Formula & Space group & Theory & Result \\
\hline
C$_{26}$H$_{24}$CoF$_{2}$N$_{8}$O$_{10}$ & P$\bar{1}$, #2 & r²SCAN+rVV10 & VBM offset between the two spin channels 0.58 eV; opposite-spin conduction band edge above the CBM 0.04 eV \\
ScZnIn$_{2}$ & Cmcm, #63 & r²SCAN & occupation n_3d per Sc atom 2.1; E$_{F}$-referenced center of mass of the occupied Sc 3d partial DOS -1.74 eV; occupation n_3d per Zn atom 10; E$_{F}$-referenced center of mass of the occupied Zn 3d partial DOS -7.56 eV; occupation n_5s per In atom 1.2; E$_{F}$-referenced center of mass of the occupied In 5s partial DOS -5.86 eV \\
TiOsSi & Ima2, #46 & r²SCAN & unscreened Drude plasma frequency ħω_p 1.98 eV; lowest bare plasma energy over all polarisations 1.34 eV; lowest plasmon energy 22.85 eV; fraction of incident sunlight absorbed by an opaque specimen 46 %; visible light transmittance of a 10 nm film 15 %; width of the hyperbolic frequency range 0.00 eV \\
Hf$_{5}$Nb & P$\bar{6}$2m, #189 & r²SCAN & C$_{abs}$/V of a small sphere in water (400–700 nm) 12 μm²/μm³; C$_{abs}$/V of a small sphere in water (700–1350 nm) 3.9 μm²/μm³ \\
CdAu$_{2}$F$_{12}$ & C2/c, #15 & r²SCAN & E$_{hull}$ 0.0 meV/atom; energy of cohesion 2.56 eV atom⁻¹; density 5.57 g/cm3; spin-orbit-corrected formation energy per atom -1.367 eV atom⁻¹ \\
AgZnAl$_{2}$ & P2/m, #10 & r²SCAN & 4d-projected local density of states at the Fermi level per eV per silver atom 0.059; 3d-projected local density of states at the Fermi level per eV per zinc atom 0.011; 3p-projected local density of states at the Fermi level per eV per aluminum atom 0.26 \\
K$_{2}$VCl$_{6}$ & Immm, #71 & r²SCAN+U+rVV10 & valence-band effective DOS at 300 K 7.4e+19 cm^-3; energy separation to the next valence band of the same spin 0.26 eV; energy spacing ΔE between the α- and β-spin valence-band tops 0.36 eV \\
La6P2SeS3 & C2/m & r²SCAN+rVV10 & spectral position of the reflectivity minimum 640 nm; reflectance at the dip 6 % \\